Simulation summary

reaction Rh(EtCp)(cod)* → Rh(cyclo[C(CHCH3)CHCHCHCH])(cod)* + H* on Rh(211) precovered with 1.1 (EtCp) per nm², 1.78 nm² cell, cod: 1,5-cyclooctadiene by RPBE//rev-vdW-DF2 (remark: an adsorbate's ring lies on the surface, and has nearly left its metal; the reactant is unbound in this method, so this means little) -> activation barrier from the adsorbed reactant 2.00 eV
isolated Mg adatom at the B-type step (triangular microfacet) on Ti(0001) by DFT-PBEsol (remark: the same calculation in r2SCAN+rVV10 missed its lab check on barriers) -> hopping barrier on the upper terrace 0.074 eV, hopping barrier along the step's foot 0.052 eV, Ehrlich-Schwoebel barrier by a hop (descent saddle less terrace saddle) 0.806 eV, Ehrlich-Schwoebel barrier by exchange (descent saddle less terrace saddle) 0.567 eV
amorphous multicomponent oxide with In, Ga and Zn cations in a mole ratio of 4:1:1, O atom (bonded to 3 In and 1 Ga; 3.84 Å from the defect) at interstitial H (charge -1; as a hydroxyl; nearest metals In at 2.6 Å, In at 2.7 Å, In at 2.7 Å, In at 2.7 Å and In at 2.7 Å) by DFT-r2SCAN (remark: such values missed their lab check; a learned potential made the glass; the structure isn't a minimum in HSE06; it may ionize in a larger cell; metals trap two of the electrons, and in HSE06 such forms are almost never as stable as charge +1) -> quadrupole coupling C_Q of ¹⁷O 3.42 MHz, field-gradient asymmetry η 0.73
aqueous oxidation of the Si-Sb bond of Si(OH)3-SbH2 (a cluster model of antimony-doped silicon) by peracetic acid, microsolvated by 3 additional waters, 1 mol/L etchant, concerted oxidation by ωB97M-V/SMD//B3LYP-D4 (remark: this method missed its lab check) -> Gibbs energy of the reactant complex relative to the separated reactants (25 °C) 21.5 kJ/mol, Gibbs energy of the transition state relative to the separated reactants (Si-O forms, Sb-O forms, Si-Sb breaks, O-O breaks and H transfer, 25 °C) 74.1 kJ/mol, Gibbs energy of the product complex relative to the separated reactants (25 °C) -425.7 kJ/mol
gas-phase abstraction Rh(MeCp)(chd) + Cl → Rh(cyclo[CH2CHCHCHCHCH])(MeCp) + HCl, chd: 1,3-cyclohexadiene by PBE0-D3(BJ)//ωB97X-D3(BJ) (remark: the same calculation in ωB97M-V missed its lab check on activation energies; the saddle lies below the separated products) -> activation enthalpy at 298 K (from separated reactants, doublet path) -91.0 kJ/mol
elementary step Al(C2H5)2I* → Al(C2H5)2* + I* on the Al/Cu-terminated η2-CuAl(001) surface, with cell axes ordered b < c < a by optB88-vdW//rev-vdW-DF2 (remark: this method puts whole depositions too far uphill) -> reaction energy (each species adsorbed separately) 0.05 eV
Si vacancy near the buried interface between amorphous SiO2 (top) and amorphous InGaZnO4 (bottom), 1.8 Å from interface 1 on the amorphous SiO2 side by HISS (remark: one site in one model; includes a wider rearrangement of the stack; the same calculation in HSE06 missed its lab check) -> transition level above valence band of amorphous InGaZnO4 (+2/+1) 1.73 eV, transition level above valence band of amorphous InGaZnO4 (+1/0) 1.90 eV
(2×2) reconstruction of clean InP(111)A, reaction PH2C(CH3)3(g) → PHC(CH3)3* + H* (dissociative adsorption; PHC(CH3)3 goes to the In atom and H to the P atom) at two bonded surface atoms (bare In and bare P), surface cell area 1.80 nm² by r2SCAN+rVV10 -> length of the new P-In bond in the product 2.54 Å, length of the new H-P bond in the product 1.42 Å